Computed values

1. oxygen vacancy point defect in non-crystalline In2O3: HSE06 (relaxed in HSE06) (remark: a learned potential made the glass; not checked against measurements) standard deviation across sites of the minimum activation energy for a single vacancy jump, in the +2 charge state 0.31 eV
2. interstitial H in amorphous InGaZnO4 of low density (5.53 g/cm³): DFT (r2SCAN) (remark: a learned potential made the glass; not checked against measurements; in r2SCAN it would probably ionise first at some sites) std. dev. of the lowest single-hop energy barrier over sites, H migration among metal sites, charge state -1 0.42 eV
3. substitutional hydrogen on an oxygen site, H_O, in amorphous indium gallium zinc oxide (In:Ga:Zn = 2:1:2): hybrid DFT (HSE06) (remark: a learned potential made the glass; not checked against measurements) std. dev. of the lowest single-hop energy barrier over sites, H migration among metal sites, charge state +1 0.87 eV
4. two H trapped at one O vacancy in amorphous In–Ga–Zn–O with an In:Ga:Zn cation ratio of 3:2:1: HSE06 (relaxed in HSE06) (remark: a learned potential made the glass; not checked against measurements; in r2SCAN it would probably ionise first at some sites; a larger cell would probably lower r2SCAN's barrier at some sites) standard deviation across sites of the lowest single-step barrier for H2 formation from two metal-bound H atoms in charge state 0 0.21 eV